zinc-blende InSb [F-43m] was studied in r2SCAN meta-GGA, where its cell parameter a equals 6.555 angstrom. In experiments on InSb (F-43m), a = 6.47 Å (zinc blende, principal phase of zone-levelled In-Sb-Te ingot, X-ray diffraction).